{"formula": "TaAu", "sg": "No. 67", "xc": "DFT-r2SCAN", "V/N [Å³/atom]": 17.6}
{"formula": "Pd4FeNi4", "sg": "No. 139", "xc": "SevenNet-0 (machine-learned potential)", "remark": "without LO-TO splitting", "highest Γ-point phonon frequency [cm^-1]": 214}
{"formula": "In4P2BiSb", "sg": "No. 25", "case": "uniaxially strained by -1.5% along [100]", "xc": "SCAN", "V/N [Å³/atom]": 30.3}
{"formula": "Hf4InC2Sb", "sg": "No. 187", "case": "pressurized to 7.5 GPa", "xc": "DFT-r2SCAN", "V/N [Å³/atom]": 16.6}
{"formula": "Ni8CuAu3", "sg": "P-6m2", "xc": "PET-OMat-S (machine-learned potential)", "remark": "without LO-TO splitting", "highest Γ-point phonon frequency [cm^-1]": 253}
{"formula": "HgTe", "sg": "No. 216", "case": "-3% isotropic strain within the (110) plane", "xc": "DFT (LDA)", "strain energy [meV per atom]": 13.70, "mean in-plane stress (negative in compression) [GPa]": -2.165}
{"formula": "CeGa", "sg": "No. 221", "xc": "DFT-r2SCAN", "V/N [Å³/atom]": 24.9}
{"formula": "BaAl2V2O8", "sg": "No. 147", "case": "keeping the BaAl2Zr2O8 lattice", "xc": "revPBE0", "net magnetization [μB per atom]": 0.15}
{"formula": "Sr2RuMnO6", "sg": "No. 127", "xc": "DFT-PBEsol", "net magnetization [μB per atom]": 0.42}
{"formula": "Ta4FeCu3", "sg": "No. 123", "xc": "optB88-vdW", "density of states N(E) averaged over approximately EF ± 0.2 eV [states/eV per atom]": 1.040}
{"formula": "AlRuNi2C", "sg": "No. 123", "xc": "LAK", "density of states N(E) averaged over approximately EF ± 0.2 eV [states/eV per atom]": 0.452}
{"formula": "SrMgGa4", "sg": "No. 187", "xc": "PET-OMat-S (machine-learned potential)", "lowest zone-centre optic mode frequency (negative when imaginary) [cm^-1]": 50.46}